When CsTlTe3 in Imm2 is calculated with DFT (r2SCAN), the electronic dielectric constant is 12.46. When YAgS2 in Fd-3m is calculated with DFT (r2SCAN), the electronic dielectric constant is 6.66, the min. optical phonon freq. is 11 cm^-1, the maximum zone-center phonon frequency with LO-TO splitting is 307 cm^-1 and the frequency ω for in-phase motion of silver and its periodic copies is 43 cm^-1.